[r²SCAN + SOC] WC-type MoP (remark: not checked against measurements): electron-phonon coupling constant λ = 0.282, transport electron-phonon coupling constant λtr along a = 0.326, transport electron-phonon coupling constant λtr along c = 0.356, Allen-Dynes logarithmic average phonon frequency = 28.8 meV
[B2GP-PLYP-D3(BJ)//ωB97X-D3(BJ)] gas-phase dissociative electron attachment e⁻ + BMe(OEt) → BMe + OEt⁻ (remark: not checked against measurements): thermodynamic threshold (T = 0 K) = 3.15 eV
[ωB97M-V//ωB97X-D3(BJ)] gas-phase ion-pair process e⁻ + MgCl(OH) → MgCl⁺ + OH⁻ + e⁻ (remark: not checked against measurements): thermodynamic threshold (T = 0 K) = 10.58 eV
[transition-state theory on rev-vdW-DF2//r²SCAN+rVV10] amorphous Si3N4 with 4.3 NH2 and 4.3 NH per nm², HfCl4 adsorbed on a full inhibitor layer of dichlorodimethylsilane (bound by SiMe2Cl2 + H* → SiC2H6Cl* + HCl; 2.6 per nm²), less one molecule per cell,, 1.16 nm² cell (remark: not checked against measurements; one patch of a glass that a learned potential made; the slab has a lower form; with estimated vibrations): Arrhenius activation energy of molecular desorption at 250 °C = 1.39 eV, log10 of the molecular desorption rate constant in s⁻¹ at 150 °C = 2.2, log10 of the molecular desorption rate constant in s⁻¹ at 250 °C = 5.4, log10 of the molecular desorption rate constant in s⁻¹ at 350 °C = 7.5
[rev-vdW-DF2] SiH(NMe2)3 adsorbed on TiN(111), with a full layer of O in the places of the next N, coverage 1.08 per nm², intact (remark: not checked against measurements; an idealized termination; at best metastable, as a reacted form is lower in r2SCAN+rVV10; a bond of the surface opens): energy of adsorption, negative when adsorption is favorable = -1.28 eV
[r²SCAN+rVV10] rock salt Al0.83Sc0.17N with Lu on 12.5% of the cation sites, stress-free, one quasi-random Al34Sc8Lu6N48 cell (remark: this method missed its lab check): energy relative to the wurtzite-type (B4) structure = 194.5 meV per formula unit
[LAK on r²SCAN geometries] SiGe (F-43m) with Sb on 3.12% of the Ge sites (7.3×10²⁰ cm⁻³), ordered alloy, periodic array of neutral dopants, at the undoped r2SCAN lattice, no spin-orbit coupling (remark: the same calculation in HSE06 missed its lab check): optical effective mass for the same electron doping modeled by a rigid Fermi-level shift in the undoped host = 0.376 mₑ, unscreened plasma energy Ep for an equal density of conduction electrons in the frozen band structure of the undoped crystal = 1.64 eV
[RPBE] 3-atom Al cluster on θ-TaN(0001) terminated by one monolayer of NH in the next N positions, unreacted with the surface (remark: the same calculation in r2SCAN+rVV10 missed its lab check; an idealized termination): energy of the heaped or upright form less the flat-lying form = -0.49 eV
[ωB97M-V//ωB97X-D3(BJ)] product complex of the gas-phase reaction HfCp2Cl2 + Si(OH)(NH2)3 → Hf(OSi(NH2)3)CpCl2 + CpH, singlet; second reactant: a molecular model of a silanol on nitride; surface modeled: silicon nitride (remark: not checked against measurements): relative enthalpy ΔH at 298 K (isolated reactants taken as zero) = -51.1 kJ/mol
[r²SCAN with HSE06 band edges] GaAl7N8 (space group Cm), Si on Al's site, an ordered alloy, on the 4b site with 4 N neighbours at a mean 1.89 Å, with the pure elements as reservoirs (remark: not checked against measurements): defect formation energy at mid-gap = 0.58 eV, stable charge state q at midgap EF = 1 e
[ωB97M-V//ωB97X-D3(BJ)] the gas-phase dissociation CoCl(OH)⁻ → Co(OH)⁻ + Cl (remark: not checked against measurements): E_diss at 0 K = 5.23 eV
[ωB97M-V//ωB97X-D3(BJ)] gaseous TaCl(NH2), name: amidochlorotantalum (remark: a ground state's spin is unsure; spin-contaminated): electronic spin-state splitting E_quartet − E_doublet = 0.13 eV
[r²SCAN+rVV10] monoclinic (P21/c) HfO2 with Sc on 3.12% of the cation sites and H on 1.56% of the anion sites, stress-free, one quasi-random Hf31ScO63H cell: average AIM (Bader) charge of Sc = 2.11 e, average AIM (Bader) charge of Hf = 2.72 e, average AIM (Bader) charge of O = -1.36 e, average AIM (Bader) charge of H = -0.63 e
[rev-vdW-DF2] bare monoclinic WO3(001), ordered monolayer of the thiol C12H10S (R-SH → RS* + H*, R = biphenyl-4-yl, H* on a surface anion), 3.69 molecules per nm², 2 per cell (remark: this kind of calculation missed its lab check; such tilts were far too large; protons moved, so the layer isn't quite the equation's product): mean polar angle of the tail axes w.r.t. the surface normal = 30 °
[r2SCAN] β-Ga2O3 (space group C2/m), hydrogen interstitial paired with silicon on the gallium site, charge state 0, at the Ga site coordinated by 4 O at 1.84–1.87 Å (remark: such values missed their lab check): initial-state O 1s core-level binding energy shift relative to the pristine crystal for an atom 3.6 Å from the defect center = 0.12 eV
[r²SCAN+rVV10] Sc-substituted m-phase Hf0.5Zr0.5O2 (P21/c) with a Sc cation fraction of 6.25% and a compensating O-vacancy fraction of 1.56%, -2% biaxial strain relative to the polar phase's (001) plane, lowest-energy orientation for this phase, one Hf15Zr15Sc2O63 SQS cell (remark: not checked against measurements): mean strain-clamped static permittivity, electronic plus ionic = 17.3, static relative permittivity perpendicular to the film plane, strain held fixed, long axis along the normal and twofold axis lying in the plane = 15.2, direction-averaged optical permittivity = 4.72, smallest principal component of the clamped static dielectric tensor = 14.9, intermediate principal value of the clamped static dielectric tensor = 18.3, largest principal static dielectric constant at fixed strain = 18.9